Calculated properties

formula & space group & experiment & functional & remark & energy of formation [eV/atom] \\
\hline
LaNiAgGa & R3m & - & r2SCAN+rVV10 & - & -0.35 \\
L12 NbAl₃ & - & NbAl3 (I4/mmm): formation enthalpy -28.4 kcal/mol (298 K) & PET-OMAD-S (machine-learned potential) & - & -0.25 \\
ZrTaSi & I4/mmm & - & DFT-PBEsol & - & -0.76 \\
Nb₂Ni₂SiGe & Imma & - & DFT-PBEsol & - & -0.64 \\
TiNi₄Ga & Cmmm & - & DFT-r2SCAN & - & -0.27 \\
Zr₈Co₂NiPd & P422 & - & DFT (LDA) & - & -0.38 \\
Ca₃Sn₂PbS₆ & C2/m & - & SCAN & doubtful: it includes the strain energy of another functional's geometry & -1.45 \\
Rb₂Cu₂TeSe & Amm2 & - & DFT-PBEsol & - & -0.57 \\